Simulation summary

HSE06 predicts that orthorhombic Ga4AlInN6 (Cmmm, #65) (+1.6% [001] uniaxial strain) has a lowest zone-center optical phonon frequency (negative if imaginary) of -98.00 cm-1.
LDA gives orthorhombic TiFe2Si3 (Cmmm, #65) a lowest zone-center optical phonon frequency (negative if imaginary) of 125.5 cm-1.
PET-OMAD-S+D3(BJ) (machine-learned potential) gives monoclinic C2H6Cd (P21/c, #14) (under an applied pressure of 6 GPa) (remark: doubtful: it relaxed to a cell whose proportions differ from the given one's by over 8%) a lowest zone-center optical phonon frequency (negative if imaginary) of 57.62 cm-1.
MACE-MPA-0 (machine-learned potential) predicts that tetragonal GdHgAsO (P4/nmm, #129) has a lowest zone-center optical phonon frequency (negative if imaginary) of 23.63 cm-1.
LDA predicts that beta-U2N3 has a lowest zone-center optical phonon frequency (negative if imaginary) of 108.8 cm-1.
PBEsol gives tetragonal Y2Sc2O (P4/mmm, #123) a lowest zone-center optical phonon frequency (negative if imaginary) of 128.1 cm-1.
PET-OMat-S (machine-learned potential) gives Ga5P4Sb (R3m) a lowest zone-center optical phonon frequency (negative if imaginary) of 42.84 cm-1.
r2SCAN predicts that hexagonal KCoO2 (P63/mmc, #194) has a lowest zone-center optical phonon frequency (negative if imaginary) of 83.12 cm-1.